[HSE06 on r2SCAN geometries] amorphous GaZnO_x (Ga/Zn = 5/1), O atom (bonded to 2 Ga and 1 Zn at 1.85 to 1.89 Å), defect-free, quenched sample 8 (remark: such values missed their lab check; a learned potential made the glass): electric quadrupole coupling constant C_Q of the O-17 nucleus = 6.37 MHz
[optB88-vdW//rev-vdW-DF2] Hf(cyclo[CCHCHCHCH])CpCl2 adsorbed on Si-terminated HfSi(210) (axes b < c < a) (remark: the same calculation in rev-vdW-DF2 missed its lab check; an adsorbate's ring lies on the surface, and has nearly left its metal): energy of formation from Hf(s), CH₄(g), HCl(g) and H₂(g) = 4.74 eV
[rev-vdW-DF2] CH₃CH₂I* → C₂H₅* + I* on Rh(111) with 2.5 nm⁻² of preadsorbed N,N'-dimethylacetamidinate, 1.57 nm² cell, Me-amd: N,N'-dimethylacetamidinate (remark: this method missed its lab check on clean surfaces' barriers; the clean surface's cell may differ in width): ΔΔE_TS (covered − clean, each vs. gas phase) = 0.29 eV
[B3LYP-D4/C-PCM] second transition state in the aqueous cleavage of the In-O bond of [In(OH)3-OSi(OH)3]⁻ (a cluster model of a silicate of In) by HCl, 3 further explicit waters, etchant at 1 mol/L, its parts already together, a path on which the metal first binds the new group; at this point: 2 H transfers: imaginary frequency magnitude = 1135 1/cm
[HSE06] amorphous Al2O3 on amorphous In3GaZn2O8, O atom (bonded to 1 W at 1.78 Å and 1 Zn at 2.15 Å with an angle of 102°; bonded to the added W; 6.3 Å into the amorphous In3GaZn2O8 from the other interface) at W on In's site with added H (charge +3; spin moment 1 μB; 7.0 Å into the amorphous In3GaZn2O8 from the interface) in a stack (remark: one small model of the interface; includes a wider rearrangement of the stack): ground-state O partial charge from intrinsic atomic orbitals = -0.74 e
[rev-vdW-DF2] bare Al(111), band of the C-C stretch of CH2 bonded to C and Ru (mixed with the C-C stretch of CH3 bonded to C; one mode per cell) at the reacting site after the step Ru(dmbd)(CO)3 → Ru(dmbd)(CO)2* + CO* (dmbd = 2,3-dimethylbutadiene), 1.1 nm² cell (remark: such values missed their lab check in r2SCAN+rVV10; the product may have lower forms): band position (harmonic approximation) = 1261 1/cm
[ωB97M-V/SMD//B3LYP-D4] first transition state in the aqueous cleavage of the Zr-O bond of ZrF3-OSi(OH)3 (a cluster model of a silicate of Zr) by HCl, 3 further explicit waters, etchant at 1 mol/L, its parts already together, a path on which the metal first binds the new group; at this point: Zr-Cl forms: Wiberg bond order between the central Zr and the leaving O = 0.74, IAO partial charge of the central Zr = 1.84 e, charge of the departing O atom in the intrinsic atomic orbital basis = -0.96 e, Zr-Cl Wiberg bond order (forming bond) = 0.16
[optB88-vdW//rev-vdW-DF2] reaction SiHCl₃* → SiHCl₂* + Cl* on Si-terminated IrSi(011) (axes b < a < c) precovered with 7.6 Si per nm², 1.57 nm² cell (remark: the same calculation in rev-vdW-DF2 missed its lab check on clean surfaces' barriers; the surface itself rearranges; a pose with a barely broken bond is lower; an adsorbed state may be short-lived; the saddle is mainly another motion than the bond's breaking): Ea of the reverse step, with the products adsorbed apart as the reference = 1.42 eV
[r2SCAN-D4//ωB97X-D3(BJ)] the gas-phase dissociative ionization e⁻ + SnMe3(NiPr2) → SnMe2(NiPr2) + CH3⁺ + 2 e⁻ (remark: not checked against measurements): thermodynamic energy threshold E_thr at 0 K = 12.61 eV
[DD-PBE0 on HSE06 geometries] baddeleyite (ZrO₂), F-on-O substitution neighboring a Si-on-Zr substitution (FO–SiZr), charge 0, spin 1/2, on the O site with 4 Zr at a mean 2.21 Å, about C1 symmetry, nucleus: O with 1 Si at 1.67 Å and 2 Zr at 2.13 to 2.20 Å, 1.67 Å from the atom with the most spin (remark: this charge is never the stable one): ¹⁷O A_iso = -54.7 MHz, ¹⁷O dipolar hyperfine coupling T (A∥ = a_iso + 2T) = -10.1 MHz, quadrupolar coupling constant χ of oxygen-17 = -2.88 MHz, local spin population from Voronoi analysis = 0.061 electrons
[r2SCAN] a-Ga₂O₃, O atom (bonded to 3 Ga; 3.34 Å from the defect) at interstitial H (charge -1; as a hydroxyl; nearest metals Ga at 2.3 Å, Ga at 2.3 Å, Ga at 2.4 Å, Ga at 2.5 Å and Ga at 2.9 Å) (remark: such values missed their lab check; a learned potential made the glass; metals trap two of the electrons; includes a lasting rearrangement of the glass): electric quadrupole coupling constant C_Q of the O-17 nucleus = 4.26 MHz, EFG asymmetry parameter η = 0.76
[HSE06 ΔSCF on r2SCAN+rVV10 geometries] (001) facet of monoclinic-phase HfO₂, fluorinated to 7.6 bridging F per nm², Mo atom (bonded to 6 C) of intact adsorbed Mo(CO)6, coverage 0.95 per nm² (remark: its lab check passed, but had no case like this; one of several forms of this termination; the surface is metastable, as it has a lower form; its calibration, in a metal, may not carry over; less sure for a transition metal in a compound): Mo 3d5/2 binding energy (referenced to the vacuum level of the adsorbate-free surface, calibrated to one measured line) = 235.00 eV
[r2SCAN] alpha-Al₂O₃, La-on-Al substitution neighboring a La-on-Al substitution (LaAl–LaAl), in its lowest form at each charge (remark: not checked against measurements): V_rel (q = +1, EF = VBM) = 35.3 Å^3, trace of the relaxation volume tensor for q = +1, EF at the CBM = 43.2 Å^3
[r2SCAN] V_O with added S near the a-SiO₂/a-InGaZnO₄ interface, 6.4 Å into the amorphous InGaZnO4 from interface 1 (remark: one site in one model; a nearby site is lower; a lower state of another sort isn't counted; a lower structure may be missing; not checked against measurements): energy released on binding a free S atom, with the Fermi level at the conduction-band minimum of amorphous InGaZnO₄ = 4.15 eV
[PBEsol] ZnO (space group #186), wurtzite structure, in compression along [0001], other stresses relaxed: true compressive stress at 10% compression = 7.69 GPa, true compressive stress at 10.5% compression = 7.50 GPa, true compressive stress at 11% compression = 7.33 GPa, true compressive stress at 12% compression = 6.48 GPa
[ωB97X-D3(BJ)] product complex of the gas-phase ligand exchange Mo((CH3)3CN)2(N(CH3)2)2 + Al(CH3)3 → Mo((CH3)3CN)2(N(CH3)2)(CH3) + Al(N(CH3)2)(CH3)2, singlet: molybdenum–nitrogen distance for the bond that the reaction cleaves = 2.28 Å, Mo-N Mayer bond order (bond broken by the reaction) = 0.44, aluminum–carbon distance for the bond that the reaction cleaves = 4.55 Å, Al-C Mayer bond order (bond broken by the reaction) = 0.00, Mo–C distance (bond formed in the reaction) = 2.17 Å, MBO(Mo–C) for the bond formed during the reaction = 1.12
[r2SCAN+rVV10] H-adsorbed Au(100) (θ = 0.7 H/nm², initially adsorbate-free surface), 1.34 nm² cell: number of severed backbonds in the slab cell = 0
[PBEsol ΔSCF on r2SCAN+rVV10 geometries] In₂O₃(111) (bixbyite, clean surface), surface O atom (bonded to Mo of the adsorbate; 3.4 Å above the adsorbate-free surface's top heavy atom) beside reacted MoF6 (split into F5MoO (with O from the slab, on In) and F (on In)), coverage 0.56 per nm² (remark: its lab check passed, but had no case like this; other products may be lower; less sure, as electrons probably drifted into a level that the hole pulls down): O 1s binding energy (referenced to the vacuum level of the adsorbate-free surface, calibrated to one measured line) = 537.26 eV, ΔEB(O 1s) relative to the substrate line = 2.15 eV
[r2SCAN on HSE06 geometries] hexagonal GaN, B-on-Ga substitution neighboring a Fe-on-Ga substitution (BGa–FeGa), charge -1, spin 2, about C1 symmetry, nucleus: Ga with 4 N at 1.90 to 2.01 Å, 3.09 Å from the atom with the most spin: e²qQ/h for ⁶⁹Ga = -16.6 MHz, local spin population from Voronoi analysis = 0.008 electrons
[LAK on r2SCAN geometries] amorphous InZnO_x (In/Zn = 1/2), Zn atom (bonded to 4 O; 3.60 Å from the defect) at an O vacancy (charge +2; the missing O was bonded to 1 In and 3 Zn; nearest metals Zn at 1.9 Å, Zn at 2.3 Å, In at 2.3 Å, Zn at 2.6 Å and Zn at 2.9 Å) (remark: such values missed their lab check; a learned potential made the glass; the sign means little, as η is near 1): ⁶⁷Zn C_Q = 22.3 MHz
[ωB97M-V/SMD//B3LYP-D4] the fourth intermediate in the aqueous cleavage of the Si-O bond of SiF3-OAl(OH)3⁻ (a cluster model of a silicate of Al) by H3PO4, 3 further explicit waters, etchant at 1 mol/L, associative path; at this point: adduct: Wiberg bond order between the central Si and the leaving O = 0.41, IAO partial charge of the central Si = 1.95 e, charge of the departing O atom in the intrinsic atomic orbital basis = -0.86 e
[rev-vdW-DF2] the reaction CH3OH* → CH2OH* + H* on Al/Ru-terminated RuAl(110) (remark: not checked against measurements): energy change of the surface reaction, each species adsorbed on its own = -0.24 eV
[r2SCAN] amorphous InZnO_x (In/Zn = 5/1), O atom (bonded to 4 In; 3.22 Å from the defect) at interstitial H (charge -1; as a hydroxyl; nearest metals Zn at 2.4 Å, Zn at 2.4 Å, Zn at 2.5 Å, In at 2.5 Å and In at 3.1 Å) (remark: not checked against measurements; a learned potential made the glass; metals trap two of the electrons, and in HSE06 such forms are almost never as stable as charge +1; includes a lasting rearrangement of the glass; without the cell's charged background, about 0.2 eV higher per unit of positive charge; with the core hole its sign may differ): initial-state oxygen 1s core-electron binding energy minus its mean value in the film without defects = -0.46 eV, initial-state contribution to the O 1s binding energy shift, referenced to the same atom with no defect present = -0.29 eV
[HSE06] substitutional carbon on the silicon site in the vicinity of the polar-face 4H-SiC/SiO₂ interface, 2.3 Å into the amorphous SiO2 from interface 2, the C face, (000-1), of 4H-SiC against SiO2, at a site bonded to 4 O (remark: one site in one model; a metastable level; includes a wider rearrangement of the stack; involves a charge that breaks a bond of the interface's own; not converged with the cell's size; this method missed its lab check; includes rebonding): ΔQ (0/-1) = 22.0 amu^½ Å
[HSE06 on r2SCAN geometries] amorphous In-Ga-Zn-O (In:Ga:Zn = 1:3:6), O atom (bonded to 1 Ga and 3 Zn; 3.77 Å from the defect) at an O vacancy holding one H (charge +1; as H on metal; the missing O was bonded to 1 Ga and 3 Zn; nearest metals Zn at 1.6 Å, Ga at 2.3 Å, Zn at 2.5 Å, Ga at 3.0 Å and Zn at 3.2 Å) (remark: such values missed their lab check; a learned potential made the glass): electric quadrupole coupling constant C_Q of the O-17 nucleus = -3.26 MHz
[r2SCAN on r2SCAN+rVV10 geometries] Hf₂Si₂O₅N₂ (amorphous), one N2 molecule, at one cell's lowest site, centred 2.57 Å from the nearest atom of the undisturbed glass, closest contact N to O 2.50 Å (remark: not checked against measurements; a learned potential made the glass): incorporation energy E_inc (free-gas reference, negative means bound) = 1.25 eV
[RPBE ΔSCF on r2SCAN+rVV10 geometries] NH-terminated TiN(111) (1 ML of NH on the sites of the next N layer), surface N atom (bonded to 3 Ti, and to Al of the adsorbate; 0.1 Å above the adsorbate-free surface's top heavy atom) beside intact adsorbed AlCl3, coverage 1.08 per nm² (remark: its lab check passed, but had no case like this; an idealized termination; a bond of the surface opens): binding energy of the N 1s photoemission line (zero at the Fermi level, calibrated using one measured line) = 396.00 eV, ΔEB(N 1s) relative to the substrate line = -1.22 eV
[HSE06] V_O with added H near the a-HfO₂/a-SiO₂ interface, 5.5 Å into the amorphous HfO2 from interface 1 (remark: one site in one model; the passivant doesn't stay bonded at the defect; this method missed its lab check): isotropic hyperfine coupling constant A_iso of the 177Hf nucleus with the most spin density, charge state +2 = 196.7 MHz
[LDA on rescaled PBEsol geometries] Co (space group #194), step edge parallel to [1̄21̄0] (vicinal tilt toward (0001)) between (101̄1) terraces, unreconstructed, terrace ending in a close pair of planes, one layer high, from the vicinal (20-23) surface with terraces 10.0 Å wide, lowest-energy edge termination in PBEsol, whose least coordinated atom is Co with 7 neighbours (remark: such dipoles came out smaller than the few measured ones): step dipole moment per repeat unit (positive when it reduces the work function) = 0.128 D
[r2SCAN] (Zn, Zr) co-doped layered hexagonal AlN with 16.7% Zn and 16.7% Zr on the cation sites, layers held flat, clamped to the wurtzite phase's (0001) plane at 0% biaxial strain, one quasi-random Al32Zn8Zr8N48 cell (remark: not checked against measurements): ΔE vs. wurtzite film = 316.9 meV per formula unit
[HSE06 on r2SCAN geometries] amorphous In-Ga-Zn-O (In:Ga:Zn = 2:3:1), O atom (bonded to 2 In, 1 Ga and 1 Zn at 1.88 to 2.51 Å), defect-free, quenched sample 4 (remark: such values missed their lab check; a learned potential made the glass): electric quadrupole coupling constant C_Q of the O-17 nucleus = -4.83 MHz
[r2SCAN+rVV10] N-adsorbed Ag(111) (θ = 1.2 N/nm², initially adsorbate-free surface), reaction NH3(g) → N(surface) + 3/2 H2(g), 0.86 nm² cell (remark: this method missed its lab check): cumulative average reaction energy up to this coverage, starting from zero = 3.88 eV